Calculated properties

Q: What does DFT (r2SCAN) give for L12 GaFe3?
A: The bulk modulus is 173 GPa.

Task: estimate the r2SCAN+U+rVV10 result for triclinic Ni9O10 in P-1.
Answer: density 6.46 g/cm³ and energy above competing phases 42 meV/atom

Q: What does DFT (r2SCAN) give for orthorhombic La3SbN2 in Pmmn?
A: The magnetic moment is 0.00 μB/atom.

Q: What does DFT (r2SCAN) give for MnNi6Zn in Fm-3m?
A: The mean surface energy of the equilibrium shape is 2.14 J/m², the share of the equilibrium shape on its main form of face is 56.9 %, the flatness of the equilibrium shape is 1, the elongation of the equilibrium shape is 1, the sphericity of the equilibrium shape is 0.95 and the formation energy of a 5 nm particle is 0.048 eV per atom.

Task: estimate the hybrid DFT (HSE06) result for tetragonal AlGa2P3 in I-4m2.
Answer: computed band gap 2.27 eV

Task: estimate the DFT (r2SCAN) result for a (10-10) slab of hexagonal NbSc2B6 in P6/mmm.
Answer: surface energy 3.22 J/m2

Q: What does DFT (r2SCAN) give for orthorhombic AlCo2Nd2 in Immm?
A: The formation energy is -0.15 eV/atom.

Task: estimate the HSE06 with spin-orbit coupling where it matters, at 300 K result for rhombohedral SnIn2ZnO6 in R3.
Answer: density-of-states mass of the holes in HSE06 13.60 mₑ

Q: What does hybrid DFT (HSE06) give for monoclinic Ca2P2S6 in P21/c?
A: The computed band gap is 4.24 eV.

Q: What does DFT (r2SCAN) give for tetragonal Ni2CeSi2 in I4/mmm?
A: The density is 6.78 g/cm³, the energy above competing phases is 15 meV/atom, the cohesive energy is 5.33 eV/atom and the states at Fermi level is 0.74 per eV per atom.

Q: What does DFT (r2SCAN) give for a (001) slab of tetragonal tristrontium aluminate in I4/mmm?
A: The ionization potential is 3.66 eV.

Task: estimate the DFT (r2SCAN) result for FeTiTe in F-43m.
Answer: formation energy -0.41 eV/atom